Computed values

Q: What does GGA-PBEsol give for a v$_{Mo}^{0}$ center (site 3 of 3) in ordered VW$_{2.5}$Mo$_{2.5}$ [C2/m, monoclinic] (36-site supercell, all Δμ = 0 relative to the elemental phases)?
A: The energy of formation is 3.9 eV.

Task: estimate the GGA-PBEsol result for a slab cut parallel to the (100) plane of Mn2YGeSi (thickness ≈ 8 Å, Fe substituted for the outermost Mn).
Answer: N(E) within ~0.2 eV of E$_F$ 0.708 states/eV per atom, spin polarization near E$_F$ -18.05 % and largest local spin magnetic moment μ$_{spin}$ 1.877 μB

Task: estimate the GGA-PBEsol result for the (100) surface of Hf2Ni2Zn3 [C2/m] (8.2 Å film).
Answer: vacuum work function 3.9 eV

Task: estimate the GGA-PBEsol result for Sc3AuIn2 [P4/mmm] (remark: without LO-TO splitting).
Answer: highest Γ-point phonon frequency 218 cm^-1